Calculated properties

When Sb substituted for Si at the metastable variant of the coincidence-lattice interface joining tetragonal MoSi2(110) to O-terminated α-quartz SiO2(0001) (solute coverage 1 atom per 1.59 nm², 9:7 coincidence cell, 19° rotation, SiO2 strained 4.4% and 4%) is calculated with r2SCAN meta-GGA (remark: not checked against measurements; an idealized interface, with no sites tried inside the SiO2; the partner has distorted; the clean interface may be only metastable; the host has moments that may be an artifact; the conductor would break within itself first; the fracture surfaces are metastable; the bare oxygen-rich face may have a lower form), the fracture-surface segregation energy of a substitutional solute relative to bulk MoSi2, solute on the MoSi2 side (negative if bound) is -3.49 eV.